Simulation summary

compound & space group & theory & enthalpy of formation [eV/atom] \\
\hline
barium vanadium oxide BaVO$_{2}$ & P4/mmm, No. 123 & r²SCAN+U & -2.44 \\